DFT results

Calculations on bismuth substituting for molybdenum (Bi<sub>Mo</sub>) in W<sub>2</sub>MoTe<sub>6</sub> (P-6m2, hexagonal) (1 in 4) with DFT-r2SCAN (remark: doubtful: it includes the strain energy of another functional's geometry) yield a substitution energy of 3.77 eV.